Computed values

[hybrid DFT (HSE06)] Mo2Al3 (space group No. 83) (remark: without LO-TO splitting): highest-frequency Γ mode without LO–TO splitting = 445 cm-1
[DFT (r2SCAN)] Mg2Cd2Se3Te (space group Pm) (remark: without LO-TO splitting): highest-frequency Γ mode without LO–TO splitting = 276 cm-1